{"formula": "interstitial oxygen near the SiO2-on-Si0.75Ge0.25(001) interface, Si0.75Ge0.25 strained to Si", "case": "1.9 Å into the amorphous SiO2 from interface 1, bonded to 1 Ge + 2 Si at charge +1, bonded to 2 Si at charge -2", "xc": "TASK", "remark": "one site in one model; shallow levels aren't counted", "sole stable charge state within the Si0.75Ge0.25 band gap [e]": 0.00}